[r2SCAN] Fr3RbCuAg3 [Fmmm, #69]: ΔE_mix vs. Pmmm Fr3RbAg4 and Pmmm Fr3RbCu4 = 1.905 meV per atom